Task: estimate the LDA result for Mn1 O5 Se2(0 0 1) in C2/c, No. 15 (5.1 Å film).
Answer: total magnetic moment per atom 0.62 Bohr magnetons per atom

Q: What does r²SCAN give for Au substituting for Bi in rhombohedral BiFeO3 in R3c (1 in 8)?
A: The substitution energy E_sub is 4.27 eV.

Q: What does GGA-PBEsol give for a (11-20) slab of Co3 Pt1 Rh1 (about 8 Å thick, with Ni for the outermost Rh)?
A: The total magnetic moment per atom is 1.27 Bohr magnetons per atom.

Q: What does BEEF-vdW give for the (010) surface of Au7Ag5 in C2/m (8.6 Å film) (remark: doubtful)?
A: The DOS near E_F (about ±0.2 eV) is 0.339 states/eV per atom.

Task: estimate the r²SCAN result for Mo_Ta^0 (next to 4 Se and 2 Te) in Mo2 Se7 Ta2 Te1 in Pm, No. 6 (24-atom cell).
Answer: DOS near E_F (about ±0.4 eV) 0.480 states/eV per atom

Q: What does r²SCAN give for the (100) surface of Hf3Si in I-4 (10.8 Å film)?
A: The DOS near E_F (about ±0.2 eV) is 0.796 states/eV per atom.

Q: What does r2SCAN0 give for zircon LuVO4?
A: The calculated maximum bandgap in the neighbourhood of the Fermi energy is 5.642 eV and the calculated E_gap (HOMO-LUMO) is 5.642 eV.
As measured, LuVO4 (I41/amd) has a band gap of 3.8 eV (single crystal).

Task: estimate the LDA result for Cu4 Nb1 Pt1 in F-43m, No. 216.
Answer: calculated energy gap 0.00 eV

Task: estimate the GGA-PBEsol result for Mn_Co (site 1 of 2) in Co3 Ni1 Si8 in P4/mmm, No. 123 (1 in 12).
Answer: substitution energy E_sub 1.39 eV

Task: estimate the HSE result for Cu1 P1 Y1 in P-6m2, No. 187.
Answer: calculated energy gap 0.00 eV

Q: What does rVV10 give for I5 In4 Rb1(1 1 0) in I4/m, No. 87 (7.7 Å film) (remark: doubtful: it includes the strain energy of another functional's geometry)?
A: The γ_surf is 0.21 J/m2.

Task: estimate the r2SCAN-L result for Sn_Cu in infinite-layer CaCuO2 (25% Sn).
Answer: DOS near E_F (about ±0.4 eV) 0.220 states/eV per atom

Q: What does LDA give for a (010) film of Cu5Sb (about 8 Å thick)?
A: The WF is 4.73 eV.

Q: What does r2SCAN+D3(BJ)-ATM+SOC give for Nb2W2S5Te3 in Cm?
A: The DOS near E_F (about ±0.4 eV) is 0.435 states/eV per atom.

Q: What does HSE give for the (010) surface of Si2GeSn in Fmm2 (4.8 Å film, hydrogen-capped)?
A: The electron affinity (EA) is 3.54 eV.

Q: What does r²SCAN give for Mn_Ti (8-fold site) in Mo1 Rh2 Ti3 in P4/mmm, No. 123 (1 in 12)?
A: The DOS near E_F (about ±0.4 eV) is 0.647 states/eV per atom, the spin polarisation near the Fermi level is 2.26 %, the total spin moment per cell is 5.007 Bohr magnetons and the highest spin magnetic moment among all atomic sites is 4.143 Bohr magnetons.

Task: estimate the r²SCAN result for Ba1 In5 Ir2(1 0 0) in Immm, No. 71 (10.9 Å film).
Answer: γ_surf 0.93 J/m2

Q: What does PET-OMat-S (machine-learned potential) give for a neutral In interstitial in InGa5P3Sb3 in P1 (24-atom cell, from the pure elements)?
A: The E_f is 1.91 eV.

Q: What does r²SCAN give for the (100) surface of Mg2Ru2P in P4/mbm (12.0 Å film)?
A: The average nearest-neighbor distance ⟨d_NN⟩ is 2.419 Å, the height difference between the highest and lowest nuclei in the film is 11.07 Å and the minimum nearest-neighbour distance is 2.186 Å.

Task: estimate the rev-vdW-DF2 result for V_Sn^0 in Nb1 Pt6 Sn1 in P4/mmm, No. 123 (32-atom cell).
Answer: DOS near E_F (about ±0.4 eV) 0.510 states/eV per atom

Task: estimate the GGA-PBEsol result for Co1 Pd1 Sb2(10-10) in P-3m1, No. 164 (13.7 Å film).
Answer: γ_surf 1.02 J/m2

Task: estimate the LDA result for H2 K1 N1 in P21212, No. 18.
Answer: calculated maximum bandgap in the neighbourhood of the Fermi energy 2.173 eV and calculated E_gap (HOMO-LUMO) 2.173 eV

Q: What does GGA-PBEsol give for Ag2 Al2 Cu1(10-11) in R-3m, No. 166 (7.4 Å film) (remark: doubtful: the reference from which the result counts may be unsound)?
A: The γ_surf is 1.13 J/m2.

Q: What does r²SCAN give for Sn_Al in Ag3 Al1 La1 in I4mm, No. 107 (1 in 5)?
A: The lattice parameter a is 4.653 Å, the c-axis length is 10.34 Å, the average bond length at the dopant site (5 nearest neighbors) is 2.778 Å and the ΔV/V (per-atom volumes) is 1.872 %.

Q: What does GGA-PBEsol give for Er1 Ru2 Si2(1 0 0) in I4/mmm, No. 139 (6.2 Å film)?
A: The average nearest-neighbor distance ⟨d_NN⟩ is 2.488 Å, the height difference between the highest and lowest nuclei in the film is 4.140 Å and the minimum nearest-neighbour distance is 2.309 Å.

Task: estimate the LAK result for In substituting for Al in ReAl12 in Im-3 (8.33% In).
Answer: DOS near E_F (about ±0.4 eV) 0.226 states/eV per atom

Task: estimate the HSE result for the (101) surface of Ba3CaMg2 in P4/mmm (8.2 Å film).
Answer: calculated energy gap 0.00 eV

Task: estimate the mBEEF result for the (100) surface of TaPd2 in Immm (7.1 Å film) (remark: doubtful: it includes the strain energy of another functional's geometry).
Answer: γ_surf 2.16 J/m2

Q: What does PBEsol+U give for Hg_In (site 1 of 2) in InVO4-I (1 in 4)?
A: The total spin moment per cell is 0.999 Bohr magnetons and the highest spin magnetic moment among all atomic sites is 0.149 Bohr magnetons.

Task: estimate the PET-MAD-S 1.6 (machine-learned potential) result for Cd2 Hg3 S1 Te4 in Cm, No. 8 (remark: without LO-TO splitting).
Answer: ω_max(Γ) 246 1/cm

Task: estimate the HSE result for Be1 Hg1 S2 in Pmn21, No. 31.
Answer: calculated minimum direct energy gap 2.093 eV

Task: estimate the GGA-PBEsol result for Co2 Cu1 Zr3(1 1 0) in P4/mmm, No. 123 (9.0 Å film).
Answer: calculated energy gap 0.00 eV